1. RuN3O3Cl (space group P63mc, hexagonal): rVV10 hole effective mass (harmonic mean over directions) 2.098 mₑ, Voigt–Reuss–Hill shear modulus 4.03 GPa, E_VRH 11.00 GPa, C11 21.34 GPa, C12 9.35 GPa
2. ordered Mg0.25Cd0.75S0.25Se0.75 (space group P3m1, trigonal), -4.5% (0001) biaxial strain: GGA-PBEsol hole effective mass (harmonic mean over directions) 0.266 mₑ, E_strain 30.64 meV per atom, mean in-plane stress σ∥ (positive = tensile) -4.083 GPa